Task: estimate the PET-MAD-S 1.6 (machine-learned potential) result for B2Al3NP4 (R3m).
Answer: heat of formation -0.48 eV per atom

Task: estimate the PBEsol result for W2Ir3Ni3 (P-6m2).
Answer: heat of formation -0.23 eV per atom

Task: estimate the HSE06 result for tetragonal Mn2Ru4SiGe (P4/mmm).
Answer: heat of formation -0.48 eV per atom

Task: estimate the rVV10 result for trigonal GeBi2Sb2Te7 (P-3m1).
Answer: heat of formation -0.16 eV per atom

Q: What does MS2 give for SrCu2GeS4 (P3221) (remark: doubtful: it includes the strain energy of another functional's geometry)?
A: The heat of formation is -0.83 eV per atom.

Task: estimate the PBEsol result for tetragonal MgNi5Al2 (I4/mmm).
Answer: heat of formation -0.39 eV per atom

As measured, Au3Cu (phase not stated) has a formation enthalpy of -16.1 kJ/mol (298 K).
Q: What does r2SCAN give for Au3Cu (I4/mmm)?
A: The heat of formation is -0.02 eV per atom.

Task: estimate the r2SCAN result for orthorhombic NiAgF4 (Cmmm).
Answer: heat of formation -1.75 eV per atom

Q: What does LDA give for TaW3S5Te3 (P3m1) (remark: doubtful: it includes the strain energy of another functional's geometry)?
A: The heat of formation is -0.69 eV per atom.

Task: estimate the r2SCAN result for trigonal In5AlP5Bi (P3m1).
Answer: heat of formation -0.30 eV per atom

Q: What does r2SCAN give for tetragonal UPTe (I4/mmm) (remark: doubtful)?
A: The heat of formation is -0.96 eV per atom.

Q: What does SOGGA11 give for orthorhombic CsRbCd2SbAs (Amm2) (remark: doubtful: it includes the strain energy of another functional's geometry)?
A: The heat of formation is -0.27 eV per atom.

Q: What does LDA give for orthorhombic LaScO3 (Imma) (remark: doubtful: it includes the strain energy of another functional's geometry)?
A: The heat of formation is -3.89 eV per atom.

Q: What does MACE-MPA-0 (machine-learned potential) give for MgCdCu2Te4 (I-4m2)?
A: The heat of formation is -0.22 eV per atom.

Task: estimate the SevenNet-l3i5 (machine-learned potential) result for HfVCSi (R3m).
Answer: heat of formation -0.68 eV per atom

Q: What does MS2 give for orthorhombic Sr2ScBiSn2O9 (Cmmm) (remark: doubtful: it includes the strain energy of another functional's geometry)?
A: The heat of formation is -2.38 eV per atom.

Task: estimate the OFR2 result for orthorhombic Y4IrTe3 (Cmmm) (remark: doubtful: it includes the strain energy of another functional's geometry).
Answer: heat of formation -1.33 eV per atom

Task: estimate the LDA result for tetragonal CdCoSe2 (P-4m2) (remark: not the ground state; doubtful: it includes the strain energy of another functional's geometry).
Answer: heat of formation 0.16 eV per atom

Q: What does MS-PBEl give for triclinic CaEuMg4Cu4 (P-1) (remark: doubtful: it includes the strain energy of another functional's geometry)?
A: The heat of formation is -0.10 eV per atom.

Task: estimate the RPA@PBEsol result for MoAu2 (P6/mmm) (remark: doubtful: it includes the strain energy of another functional's geometry).
Answer: heat of formation 0.31 eV per atom

Q: What does PBEsol give for orthorhombic Pd4AuCuSn2 (Pmmm)?
A: The heat of formation is -0.38 eV per atom.

Q: What does PBEsol give for tetragonal Y2RuPt3Si4 (P-4m2)?
A: The heat of formation is -1.14 eV per atom.

Q: What does N12 give for TaRhAu (I4mm)?
A: The heat of formation is -0.32 eV per atom.

Task: estimate the PBEsol result for orthorhombic LuNi2Al5 (Immm).
Answer: heat of formation -0.54 eV per atom

Q: What does BLYP give for tetragonal Zr6RuRh (I4/mmm)?
A: The heat of formation is -0.39 eV per atom.

Task: estimate the SCAN+rVV10 result for hexagonal Ru2Ge (P-62m).
Answer: heat of formation -0.03 eV per atom

Q: What does HSE06 give for trigonal Rb6OSe2 (P-3m1)?
A: The heat of formation is -1.05 eV per atom.

Q: What does optPBE-vdW give for CsKMg2BiSb (Aem2)?
A: The heat of formation is -0.58 eV per atom.

Q: What does PBEsol give for monoclinic Cu2HgSiSeS2Te (Cm)?
A: The heat of formation is -0.29 eV per atom.

Q: What does PBEsol give for rhombohedral Hg5Mg2S7 (R-3m)?
A: The heat of formation is -0.44 eV per atom.

Task: estimate the r²SCAN+rVV10 result for tetragonal MnRh2Cd4 (P4/mmm).
Answer: heat of formation -0.07 eV per atom

Task: estimate the r²SCAN+D4 result for C20H28S4 (P-1) (remark: doubtful: it includes the strain energy of another functional's geometry).
Answer: heat of formation -0.10 eV per atom